bare RuAl(110), surface Ru atom (bonded to H, 6 Al and 4 Ru, and to C of the adsorbate; 0.1 Å above the adsorbate-free surface's top heavy atom) beside reacted SiMe3F (split into C2H6FSi (on Ru) and CH3 (on Ru)), coverage 1.00 per nm² by RPBE ΔSCF on r2SCAN+rVV10 geometries (remark: its lab check passed, but had no case like this; its calibration, in a metal, may not carry over; other products may be lower) -> Ru 3d5/2 binding energy (referenced to the Fermi level, calibrated to one measured line) 278.87 eV
0.25 ML O(hcp)/Ru(0001)-(2×2), surface Ru atom (bonded to 9 Ru, and to 2 C of the adsorbate; 1.1 Å below the adsorbate-free surface's top heavy atom; one of 2 alike) beside intact adsorbed benzaldehyde, surface coverage 0.99 nm⁻² by PBEsol ΔSCF on r2SCAN+rVV10 geometries (remark: its lab check passed, but had no case like this; a bond of the surface opens) -> Ru 3d5/2 binding energy (referenced to the Fermi level, calibrated to one measured line) 279.62 eV, ΔBE(Ru 3d5/2) vs. the substrate peak -0.37 eV